First-principles data

[DFT (PBEsol)] B1 LaBi, r2SCAN-optimized geometry (remark: without dispersion, so weakly bound layers or chains may lie too far apart): ⟨vF⟩ = 4.93 ×10⁵ m/s
[DFT (PBEsol)] Heusler ScPd2In in Fm-3m, r2SCAN structure (remark: the lattice has imaginary phonons at 295 K in one or more functionals): ⟨vF⟩ = 6.65 ×10⁵ m/s
[r2SCAN + spin-orbit coupling] Rh2B in Pnma, r2SCAN structure, axes b < a < c: ⟨vF⟩ = 2.57 ×10⁵ m/s
[LAK] cubic LiRuGa2 in Fm-3m, r2SCAN-optimized geometry: ⟨vF⟩ = 8.10 ×10⁵ m/s
[LAK] tetragonal Pd5HgSe in P4/mmm, r2SCAN-optimized geometry: ⟨vF⟩ = 4.84 ×10⁵ m/s
[DFT (PBEsol)] AuCu3-type YTl3 in Pm-3m, r2SCAN structure: ⟨vF⟩ = 9.39 ×10⁵ m/s
[DFT (r2SCAN)] LaSn in Cmcm, r2SCAN structure, axes c < a < b: ⟨vF⟩ = 3.98 ×10⁵ m/s
[r2SCAN + spin-orbit coupling] BaPd2P2 in P4/mmm, r2SCAN structure: ⟨vF⟩ = 8.96 ×10⁵ m/s
[DFT (PBEsol)] tetragonal SrCd2Ge2 in I4/mmm, r2SCAN-optimized geometry: ⟨vF⟩ = 6.61 ×10⁵ m/s
[DFT (r2SCAN)] B2 NiAl in Pm-3m, r2SCAN structure: ⟨vF⟩ = 7.90 ×10⁵ m/s
[DFT (PBEsol)] LaI2 in I4/mmm, r2SCAN structure (remark: without dispersion, so weakly bound layers or chains may lie too far apart): ⟨vF⟩ = 4.36 ×10⁵ m/s
[hybrid DFT (HSE06)] tetragonal Sc2BC2 in I4/mmm, r2SCAN-optimized geometry: ⟨vF⟩ = 5.65 ×10⁵ m/s
[LAK] orthorhombic YRh3Si2 in Imma, crystal structure from r2SCAN, cell edges c, a, b in order of increasing length: ⟨vF⟩ = 5.74 ×10⁵ m/s
[LAK] Nb2SnC MAX phase, r2SCAN-optimized geometry: ⟨vF⟩ = 7.20 ×10⁵ m/s
[DFT (r2SCAN)] orthorhombic LaTe2 in Pma2, r2SCAN-relaxed structure, b < a < c (remark: without dispersion, so weakly bound layers or chains may lie too far apart; its Fermi surface is small, so slight doping could change this greatly): ⟨vF⟩ = 3.91 ×10⁵ m/s
[LAK] orthorhombic TaFeP in Pnma, r2SCAN-relaxed structure, b < a < c: ⟨vF⟩ = 2.84 ×10⁵ m/s
[r2SCAN + spin-orbit coupling] orthorhombic Rh8Zn5B4 in Cmmm, crystal structure from r2SCAN, cell edges c, a, b in order of increasing length: ⟨vF⟩ = 5.79 ×10⁵ m/s
[hybrid DFT (HSE06)] tetragonal LaAg2Si2 in I4/mmm, r2SCAN-optimized geometry: ⟨vF⟩ = 9.01 ×10⁵ m/s
[DFT (r2SCAN)] BaCu6As2 in P4/mmm, r2SCAN structure: ⟨vF⟩ = 6.91 ×10⁵ m/s
[DFT (PBEsol)] tetragonal LuCu4Al8 in I4/mmm, r2SCAN-optimized geometry: ⟨vF⟩ = 6.92 ×10⁵ m/s
[DFT (r2SCAN)] LaFe4P12 in Im-3, r2SCAN structure: ⟨vF⟩ = 1.99 ×10⁵ m/s
[LAK] cubic Sc3SnC in Pm-3m, r2SCAN-optimized geometry: ⟨vF⟩ = 3.79 ×10⁵ m/s
[LAK] NiAs-type NbS in P63/mmc, r2SCAN structure (remark: the lattice has imaginary phonons at 295 K in one or more functionals): ⟨vF⟩ = 6.72 ×10⁵ m/s
[DFT (r2SCAN)] hexagonal YAuGe in P63mc, r2SCAN-optimized geometry: ⟨vF⟩ = 3.94 ×10⁵ m/s
[DFT (PBEsol)] orthorhombic LaNi2In in Pmma, r2SCAN-relaxed structure, b < a < c: ⟨vF⟩ = 4.42 ×10⁵ m/s
[DFT (r2SCAN)] ZrBi2 in Pnnm, r2SCAN structure, axes c < a < b (remark: without dispersion, so weakly bound layers or chains may lie too far apart): ⟨vF⟩ = 3.78 ×10⁵ m/s
[DFT (PBEsol)] cubic PdAsS in P213, r2SCAN-optimized geometry: ⟨vF⟩ = 3.73 ×10⁵ m/s
[r2SCAN + spin-orbit coupling] hexagonal ZrRuSi in P-62m, r2SCAN-optimized geometry: ⟨vF⟩ = 5.08 ×10⁵ m/s
[DFT (r2SCAN)] cubic Li2PdGa in F-43m, r2SCAN-optimized geometry: ⟨vF⟩ = 9.73 ×10⁵ m/s
[DFT (r2SCAN)] tetragonal SrRh2As2 in I4/mmm, r2SCAN-optimized geometry: ⟨vF⟩ = 5.24 ×10⁵ m/s
[DFT (r2SCAN)] hexagonal Laves phase WBe2, r2SCAN-optimized geometry: ⟨vF⟩ = 4.32 ×10⁵ m/s
[r2SCAN + spin-orbit coupling] orthorhombic CaRhIn4 in Pmma, structure optimized with r2SCAN, axes chosen so that a > c > b: ⟨vF⟩ = 7.87 ×10⁵ m/s